Computed values

| compound | space group | system | theory | remark | result |
|---|---|---|---|---|---|
| Al2NP | P3m1 | - | vdW-DF2 | without LO-TO splitting | top optical phonon 703 cm⁻¹ |
| ScBaSiF | P4/nmm | - | HISS | - | volume 25.1 Å³ per atom |
| Cd2SeS | P-4m2 | m/n superlattice, m = 3, n = 3 | Stillinger-Weber (force field) | - | volume 26.2 Å³ per atom |
| Ta2CoP | Amm2 | - | GGA-PBEsol | - | calculated band gap 0.00 eV |
| MoWTa2C4 | Pmm2 | - | PBEsol+DMFT | - | calculated band gap 0.00 eV |
| AlCu2 | P4/nmm | - | GGA-PBEsol | - | calculated band gap 0.00 eV |
| Ba5SrZrO8 | Immm | - | GGA-PBEsol | - | longitudinal speed of sound in a polycrystal 5.031 km/s; transverse speed of sound in a polycrystal 2.801 km/s; elastic Debye temperature 343.7 K |
| Al2GaCo3 | P4/mmm | - | r²SCAN | - | lowest optical phonon at the zone centre (negative if imaginary) 156.9 cm⁻¹ |